Simulation summary

r2SCAN gives orthorhombic AlRhGd (space group Pnma, No. 62) a density of 8.21 g/cm³, an energy above competing phases of -40 meV/atom, a cohesive energy of 5.26 eV/atom and a states at Fermi level of 0.59 per eV per atom.
r²SCAN+rVV10 predicts that monoclinic ZrPbO4 (space group P2/c, No. 13) has a density of 7.72 g/cm³, an energy above competing phases of 39 meV/atom and a cohesive energy of 5.79 eV/atom.
HSE06 gives monoclinic Mo4Sm2BaO16 (space group C2/c, No. 15) a density of 5.34 g/cm³.
r2SCAN gives monoclinic Mg2O5S (space group C2/m, No. 12) a density of 2.64 g/cm³, an energy above competing phases of 50 meV/atom and a cohesive energy of 4.86 eV/atom.